Within ωB97X-D3(BJ), the complex between the products HfH4 and CH3OH of the gas-phase HfH3(CH3O) + H2 protolysis (S = 0) is found to have a Hf–O distance (bond broken in the reaction) of 2.30 Å, a Hf-O Mayer bond order (bond broken by the reaction) of 0.29, a length of the H-H bond cleaved in the reaction of 2.39 Å, a Mayer index for the H–H bond that undergoes scission of 0.00, a Hf–H distance (bond formed in the reaction) of 1.88 Å and a Mayer bond order of the Hf–H bond formed in the reaction of 0.94.